Calculated properties

We ran hybrid DFT (HSE06) on rhombohedral TlRbO2 [R-3m, rhombohedral] and found that its calculated bandgap is 2.08 eV.
When trigonal ZnCuYP2 [P3m1, trigonal] is calculated with DFT (r2SCAN), the mean atomic volume is 17.7 Å³/atom.
When marcasite-type RuP2 [Pnnm, orthorhombic] is calculated with DFT (r2SCAN), the magnetic moment per atom is 0.00 μB/atom.
We ran DFT (r2SCAN) on Heusler AlZrPd2 [Fm-3m, cubic] and found that its magnetic moment per atom is 0.00 μB/atom.